Calculated properties

Crystal, Space group, System, Functional, Remark, Result
"GaN (10-10) surface, bare before adsorption, with 2.0 × 10¹⁴ Cl atoms/cm² adsorbed", -, 0.99 nm² cell, r2SCAN+rVV10, -, average Bader charge on added Cl atoms coordinated to 1 Ga -0.61 e; ⟨d(Cl–Ga)⟩ for added Cl bonded to 1 Ga 2.157 Å
α-cristobalite SiO2(101) with a single-silanol density of 4.9 nm⁻², -, "band of the bend of OH bonded to Ru (mixed with the torsion of OH bonded to Si; one mode per cell) at the reacting site after the step O-Ru(C5H5)(CO)2* + H2O → O-Ru(OH)(CO)2* + CpH (earlier: RuCpEt(CO)2 binds at O-H and loses Et as C2H6), 1.6 nm² cell", PBEsol, such values missed their lab check in r2SCAN+rVV10; the product may have lower forms, harmonic vibrational frequency 819 cm⁻¹
β-Ga2O3 (C2/m) with 8.33% La occupancy of the Ga sublattice (N_La = 3.2×10²¹ cm⁻³), -, "periodic array of neutral dopants, site beside 6 O, at the undoped r2SCAN lattice, no spin-orbit coupling", r2SCAN, not checked against measurements; the host is distorted throughout the cell, number of free carriers per dopant atom in the host bands 0.00
amorphous In-Ga-Zn oxide (In:Ga:Zn = 2:1:3), -, "O atom (neighbours Zn at 1.94 Å (which has 4 O), Zn at 1.97 Å (4 O), In at 2.08 Å (5 O), Zn at 2.47 Å (5 O); 3.86 Å from the defect) at an O vacancy (charge +2; the missing O was bonded to 1 In and 3 Zn; nearest metals Zn at 1.9 Å, Zn at 2.1 Å, In at 2.5 Å, Zn at 2.6 Å and Zn at 3.1 Å), 1 eV broadening, energy scale calibrated to ZnO's measured peak", r2SCAN with half a core hole, such values missed their lab check; a learned potential made the glass, "oxygen K-edge photoabsorption onset (defined by σ reaching 0.25 Mb) 531.11 eV; spectral centroid E_c of the oxygen K-edge absorption in the range 528 to 548 eV 538.41 eV; E_peak (O K-edge XAS, peak 1 of 2) 536.5 eV; O K-edge absorption peak energy (2nd of 2 peaks) 539.5 eV"
monoclinic HfO2, -, "carbon-tin pair (C_O–Sn_Hf), on the O site with 3 Hf neighbours at a mean 2.08 Å, net spin 0 μB at charge +2 and 1 μB at charge +1, in a metastable form at charge +1", HISS + one-dimensional multiphonon theory with HSE06 coupling, "it has rearranged away from the named sites; one charge is never the lowest (negative U); from an extrapolated curve; near or past the s-wave limit, so it only shows fast capture; such values missed their lab check badly, and real capture can be far faster", electron capture cross section by direct multiphonon emission at 300 K for the defect in charge state +2 4.4e-13 cm²
"In-Ga-Zn oxide (amorphous, 2:1:1 metal atomic ratio)", -, "In atom (bonded to 5 O; 3.91 Å from the defect) at an O vacancy holding two H (charge +2; as one H on metal and a hydroxyl; the missing O was bonded to 1 In, 2 Ga and 1 Zn; nearest metals Ga at 1.7 Å, Zn at 2.0 Å, In at 2.2 Å, Ga at 2.9 Å and In at 3.8 Å)", r2SCAN, "such values missed their lab check, which had only other elements; a learned potential made the glass", ¹¹⁵In nuclear quadrupole coupling constant (C_Q) -209 MHz; EFG asymmetry parameter η 0.38
Ga7AlAs8, F-43m, "Cu on Ga's site, an ordered alloy, on the 4a site with 4 As neighbours at a mean 2.46 Å", r2SCAN with HSE06 band edges, "spin-orbit coupling matters here, and is left out; less sure for a partly filled d or f shell; may be too deep; only probably shallow; this method missed its lab check", transition level ε(-/0) measured from the VBM 0.14 eV; transition level ε(-/0) measured down from the CBM 1.34 eV
dissociation of adsorbed cyclo[C(CH2)CCHCHCH] into adsorbed cyclo[C(CH2)CCCHCH] and adsorbed H on the Al-terminated D023 ZrAl3(110) slab, -, -, rev-vdW-DF2, not checked against measurements, reaction energy at infinite separation of the adsorbed species -0.23 eV
pre-reactive complex for the protonolysis reaction ReCl5 + H2O2 → Re(OOH)Cl4 + HCl in the gas phase, -, triplet, ωB97M-V//ωB97X-D3(BJ), not checked against measurements; strong spin-orbit coupling is left out, "enthalpy minus the summed enthalpies of the isolated reactants, all at 298 K -54.4 kJ mol⁻¹"
bcc W(001)/W(001) interface with 3.3 × 10¹⁴ O atoms/cm² between the two sides, -, "listed from the bottom up, close-packed rows parallel", r2SCAN + Landauer transport, this method missed its lab check on sharp joins of pure metals; an idealized interface; it has moments that may be an artifact, area-specific resistance 0.553 fΩ m²; mean electron reflection probability 32.9 %; G/A (Landauer) 0.5946 ×10¹⁵ S/m²
the reaction Rh(MeCp)(chd)* + O* → Rh(MeCp)* + cyclo[CH(O)CHCH2CH2CHCH]* on Rh(100), -, "chd: 1,3-cyclohexadiene", harmonic transition-state theory on RPBE//rev-vdW-DF2, "a ligand is bound by another atom than usual; an adsorbate's ring lies on the surface, and has nearly left its metal; the path may rise further; only an estimate, as no saddle converged", log10 of the backward rate constant in site⁻¹ s⁻¹ at 300 °C and unit coverages -3.4
interstitial H atom near the interface of a HfSiO4 layer on Si(001), -, "7.9 Å into the Si from interface 2, the lower (001) face of Si against HfSiO4, bonded to 2 Si at charge +1, bonded to 1 Si at charge -1", r2SCAN, one site in one model; shallow levels aren't counted, "q(E_F = E_VBM), Si 1 e; stable charge state at the Si CBM -1 e"
Al2O3/Al0.25Ga0.75N(0001) with Ga_Al near the interface, -, "1.7 Å into the amorphous Al2O3 from interface 1, the Ga face, (0001), of Al0.25Ga0.75N against Al2O3, at a site bonded to 5 O", HSE06, one site in one model; one charge is only metastable; the glass itself may hold the carrier; this method missed its lab check; includes rebonding, "total mass-weighted displacement, 0/-2 7.2 amu^½ Å"
addition of H2O to aqueous [Ca(C2H6O7P2)(H2O)5] with loss of H⁺ to form [Ca(C2H5O7P2)(H2O)6]⁻, -, "ligand, in any protonation state: 1-hydroxyethane-1,1-diphosphonate", PBE0-D3(BJ)/SMD//B3LYP-D4 with no outer waters and a literature proton hydration energy, the same calculation in ωB97M-V/SMD missed its lab check; the method's mean absolute error on like measurements is 4.1 log units, acid dissociation constant (pKa) at 25 °C 11.0
ZrSiO4, I41/amd, "Al on Si's site, charge +1, spin 1, about C2 symmetry, nucleus: Zr with 8 O at 2.06 to 2.30 Å, 2.22 Å from the atom with the most spin, mean of 2 alike", PBEsol on HSE06 geometries, "a lower, rearranged state exists; not a gapped ground state in this method; the sign means little, as η is near 1", ⁹¹Zr nuclear quadrupole coupling constant (NQCC) -20.0 MHz
CH3-terminated Si(111) (one CH3 per surface Si atom), -, "surface C atom (bonded to 3 H, and to N of the adsorbate; 2.3 Å above the adsorbate-free surface's top heavy atom) beside reacted N2O (turned into CH3N2O (with CH3 from the slab, on Si)), coverage 0.87 per nm²", r2SCAN ΔSCF on r2SCAN+rVV10 geometries, other products may be lower, "C 1s binding energy (referenced to the vacuum level of the adsorbate-free surface, calibrated to one measured line) 290.27 eV"